compound	space group	system	functional	result
(11-20) ordered PbS$_{0.75}$Se$_{0.25}$ surface	R-3m, No. 166	t$_{film}$ = 10.7 Å	PBE	surface energy per unit area 0.43 J m-2
(11-20) ordered Si$_{0.5}$Ge$_{0.5}$ surface	P-3m1, No. 164	H-passivated thin film, t = 4.0 Å	PBE	ionization potential (IP) 5.50 eV